Computed values

We ran PBE0-D3(BJ)//ωB97X-D3(BJ) on gaseous FeCp(CO)⁺ (quintet, cation of: carbonyl(cyclopentadienyl)iron) (remark: the singlet is spin-contaminated, so the true gap may differ much; a ground state's spin is unsure) and found that its singlet energy relative to the quintet (without ZPE) is 0.65 eV.
When gaseous Mo(O)H⁻ (quintet, anion of: hydridooxomolybdenum) is calculated with B2GP-PLYP-D3(BJ)//ωB97X-D3(BJ) (remark: the singlet is spin-contaminated, so the true gap may differ much; a ground state's spin is unsure), the singlet energy relative to the quintet (without ZPE) is 0.32 eV.
When gaseous Nb(OEt) (name: ethoxoniobium) is calculated with r2SCAN-D4//ωB97X-D3(BJ) (remark: the singlet is spin-contaminated, so the true gap may differ much), the singlet energy relative to the quintet (without ZPE) is 0.76 eV.